Calculated properties

Sn2Bi2Te5 [P-3m1, trigonal]
functional: optB86b-vdW
cell volume per atom: 34 Å3/atom

AlBeIrLi [F-43m, cubic]
functional: r²SCAN
net magnetic moment μ: 0.0 μB/atom

CrSbS3 [Pnma]
functional: r²SCAN
cell volume per atom: 21 Å3/atom

CaSb2S4 [R-3m]
functional: r²SCAN, of the electrons alone, at long wavelengths
n: 3.038
double refraction: 0.839

Pb2Pd3S2 [R-3m, rhombohedral]
functional: PET-OMAD, Reuss's bound at 300 K (on a structure that the potential relaxed and DFT didn't)
Reuss-averaged bulk modulus B_R at 300 K (ML potential): 61 GPa

Ag2SrNaP2 [P-3m1, trigonal]
functional: GGA-PBEsol
minimum eigenvalue of the electron-phonon resistivity tensor ρ_e-ph at 300 K: 12.32 micro-ohm cm
ratio of the largest to the smallest principal resistivity: 61.16
ρ_ph(77 K) from Ziman's resistivity formula: 2.85 micro-ohm cm
relative temperature coefficient of the electron-phonon resistivity, d(ln ρ)/dT, at 300 K: 0.37 % per K
electron mean free time in the Drude model at 300 K: 18.9 fs
plasma frequency (PBEsol): 3.76 eV

HgWO4 [C2/c]
functional: r²SCAN
E_g^dir (r2SCAN starting bands): 2.97 eV

InSnTe2 [I41/amd]
functional: r²SCAN
net magnetic moment μ: 0.0 μB/atom

AgPd3O3 [Pmm2]
functional: GGA-PBEsol
ω_log: 16.5 meV
electron–phonon coupling constant times mean square phonon energy: 235 meV²

Bi2AuSm [P4/nmm, tetragonal]
functional: r²SCAN+rVV10
cell volume per atom: 26 Å3/atom

ZnNa2SiS4 [Pc, monoclinic]
functional: GGA-PBEsol
theoretical band gap E_g: 3.1 eV

Ba2MgB2O6 [R-3m, rhombohedral]
functional: r²SCAN
formation energy per atom: -3.0 eV per atom

Mn2NaSbSe [I4mm, tetragonal]
functional: r²SCAN
electron effective mass: 1.27 mₑ

HgK2Te2 [Ibam, orthorhombic]
functional: r²SCAN+rVV10
ε_s: 10

PtHgSeS [Cm, monoclinic]
functional: a calculation of effective masses (r²SCAN on HSE06's structure, without spin-orbit coupling)
hole effective mass in the lightest direction: 0.33 mₑ
largest principal effective mass of holes: 4.89 mₑ
VB1–VB2 splitting at the VBM: 0.33 eV
minimum CB to CB+1 separation ΔE_min around the CBM: 1.02 eV
minimum energy spacing between the highest and second-highest valence bands near the band edge: 0.26 eV

Sc2AsTe [P63/mmc]
functional: r²SCAN
r2SCAN electron-phonon resistivity at 300 K in the lowest-resistivity direction: 18.57 micro-ohm cm
r2SCAN electrical resistivity anisotropy ratio (max/min): 9.23
ρ_ph(77 K) from Ziman's formula with r2SCAN: 3.28 micro-ohm cm
temperature coefficient of the phonon-limited resistivity at 300 K in r2SCAN: 0.38 % per K
Drude relaxation time at 300 K (r2SCAN): 17.3 fs
plasma energy ħω_p (r2SCAN): 3.27 eV